First-principles data

formula; symmetry; method; result
Tl2CaCdF6; P4/mmm; DFT-r2SCAN; "mean Bader basin volume (Tl) 29.0 Å³; mean Bader basin volume (Ca) 11.1 Å³; mean Bader basin volume (Cd) 13.5 Å³; mean Bader basin volume (F) 15.1 Å³"
FeTe₆O₁₃; P-1; r2SCAN+U; "mean Bader basin volume (Fe) 9.9 Å³; mean Bader basin volume (Te) 16.7 Å³; mean Bader basin volume (O) 13.9 Å³"
Ni3Al2B2; Cmmm; DFT-r2SCAN; "mean Bader basin volume (Ni) 13.8 Å³; mean Bader basin volume (Al) 5.9 Å³; mean Bader basin volume (B) 8.0 Å³"
YTi₂Nb; P4/mmm; DFT-r2SCAN; "mean Bader basin volume (Y) 20.0 Å³; mean Bader basin volume (Ti) 19.2 Å³; mean Bader basin volume (Nb) 26.2 Å³"
Sr2Fe2Ge2C; C2/m; DFT-r2SCAN; "mean Bader basin volume (Sr) 18.9 Å³; mean Bader basin volume (Fe) 14.8 Å³; mean Bader basin volume (Ge) 27.4 Å³; mean Bader basin volume (C) 16.0 Å³"
Na2Co2MnO6; C2/m; r2SCAN+U; "mean Bader basin volume (Na) 7.9 Å³; mean Bader basin volume (Co) 7.3 Å³; mean Bader basin volume (Mn) 6.7 Å³; mean Bader basin volume (O) 12.6 Å³"
Mg₅Au₂Sn₂; Cmce; DFT-r2SCAN; "mean Bader basin volume (Mg) 7.0 Å³; mean Bader basin volume (Au) 36.6 Å³; mean Bader basin volume (Sn) 44.6 Å³"
FrV₅Te₈; C2/m; r2SCAN+rVV10; "mean Bader basin volume (Fr) 38.1 Å³; mean Bader basin volume (V) 12.1 Å³; mean Bader basin volume (Te) 35.4 Å³"
Ca4Mg; C2/m; DFT-r2SCAN; "mean Bader basin volume (Ca) 27.0 Å³; mean Bader basin volume (Mg) 85.6 Å³"
NaNdGa₄S₈; Fddd; DFT-r2SCAN; "mean Bader basin volume (Na) 10.2 Å³; mean Bader basin volume (Nd) 19.5 Å³; mean Bader basin volume (Ga) 12.2 Å³; mean Bader basin volume (S) 29.0 Å³"
YScPdAg; P4mm; DFT-r2SCAN; "mean Bader basin volume (Y) 16.4 Å³; mean Bader basin volume (Sc) 11.6 Å³; mean Bader basin volume (Pd) 27.2 Å³; mean Bader basin volume (Ag) 27.7 Å³"
ZnFe₄F₁₂; C2/m; r2SCAN+U; "mean Bader basin volume (Zn) 8.7 Å³; mean Bader basin volume (Fe) 9.0 Å³; mean Bader basin volume (F) 14.2 Å³"
Nb₆FePd; I4/mmm; DFT-r2SCAN; "mean Bader basin volume (Nb) 16.7 Å³; mean Bader basin volume (Fe) 15.8 Å³; mean Bader basin volume (Pd) 19.8 Å³"
NpCo₂; R3m; DFT-r2SCAN; "mean Bader basin volume (Np) 18.8 Å³; mean Bader basin volume (Co) 12.9 Å³"
Nd₄GaSbS₉; Aea2; DFT-r2SCAN; "mean Bader basin volume (Nd) 18.9 Å³; mean Bader basin volume (Ga) 12.3 Å³; mean Bader basin volume (Sb) 22.8 Å³; mean Bader basin volume (S) 27.4 Å³"
Zr₃TiAs₂P₂; P3m1; DFT-r2SCAN; "mean Bader basin volume (Zr) 13.9 Å³; mean Bader basin volume (Ti) 10.3 Å³; mean Bader basin volume (As) 25.7 Å³; mean Bader basin volume (P) 23.0 Å³"